First-principles data

compound; case; method; remark; static dielectric constant in the c-plane, strain-clamped; κ_33 (static, fixed strain)
wurtzite-type GaN with calcium substituted on 8.33% and titanium on 8.33% of the cation sites; (0001) film, in-plane biaxial strain +2%, a single quasi-random Ga40Ca4Ti4N48 configuration; DFT-r2SCAN; not checked against measurements; 11.48; 13.40
wurtzite-type AlN with magnesium substituted on 8.33% and vanadium on 4.17% of the cation sites; stress-free, Al42Mg4V2N48 SQS supercell, one configuration; DFT-PBEsol; -; 9.04; 10.89
Lu-substituted wurtzite GaN (50% cation-site substitution); stress-free, Ga24Lu24N48 SQS supercell, one configuration; DFT-r2SCAN; not checked against measurements; 10.91; 14.39
wurtzite-type AlN with beryllium substituted on 12.5% and tin on 12.5% of the cation sites; stress-free, Al36Be6Sn6N48 SQS supercell, one configuration; DFT-r2SCAN; -; 9.14; 10.73
wurtzite-type AlN with zinc substituted on 25% and zirconium on 25% of the cation sites; stress-free, Al24Zn12Zr12N48 SQS supercell, one configuration; DFT-HSE06; -; 10.87; 18.16
Cd-substituted wurtzite ZnO (25% cation-site substitution); (0001) film, in-plane biaxial strain +2%, a single quasi-random Zn36Cd12O48 configuration; r2SCAN+rVV10; not checked against measurements; 9.98; 11.21
wurtzite Al0.75Sc0.25N with Be on 8.33% of the cation sites and O on 8.33% of the anion sites; stress-free, one quasi-random Al32Sc12Be4N44O4 cell; DFT-PBEsol; -; 9.53; 12.93
wurtzite AlN with Ca on 4.17% of the cation sites and Hf on 4.17% of the cation sites; stress-free, one quasi-random Al44Ca2Hf2N48 cell; DFT-r2SCAN; -; 8.21; 10.13
GaN in the wurtzite structure with 4.17% of its cations and 4.17% of its nitrogen atoms removed to form compensating vacancies; no external stress, supercell composition Ga46N46; r2SCAN+rVV10; -; 9.71; 11.65
wurtzite AlN with Ca on 16.7% of the cation sites and Hf on 16.7% of the cation sites; (0001) film at +2% biaxial strain, one quasi-random Al32Ca8Hf8N48 cell; DFT (LDA); not checked against measurements; 10.36; 13.79
wurtzite-type Al0.67Sc0.33N doped with calcium on 8.33% of the cation sites and oxygen on 8.33% of the anion sites; stress-free, Al28Sc16Ca4N44O4 SQS supercell, one configuration; DFT-PBEsol; -; 10.24; 14.03
La-substituted wurtzite Al0.75Sc0.25N (8.33% cation-site substitution); (0001) film, in-plane biaxial strain -3%, a single quasi-random Al32Sc12La4N48 configuration; DFT-PBEsol; not checked against measurements; 11.37; 14.33
wurtzite-type GaN with calcium substituted on 8.33% and silicon on 8.33% of the cation sites; (0001) film, in-plane biaxial strain -2%, a single quasi-random Ga40Ca4Si4N48 configuration; DFT-r2SCAN; not checked against measurements; 9.60; 10.98
wurtzite-type AlN with calcium substituted on 16.7% and germanium on 16.7% of the cation sites; stress-free, Al32Ca8Ge8N48 SQS supercell, one configuration; DFT (LDA); -; 9.57; 10.88
Se-doped wurtzite ZnO (8.33% anion substitution); no external stress, supercell composition Zn48O44Se4; r2SCAN+rVV10; not checked against measurements; 9.32; 10.50
wurtzite-structure ZnO with 4.17% cation-site occupancy by silicon and 4.17% charge-compensating metal-site vacancies; stress-free, Zn44Si2O48 SQS supercell, one configuration; DFT-r2SCAN; not checked against measurements; 8.89; 10.02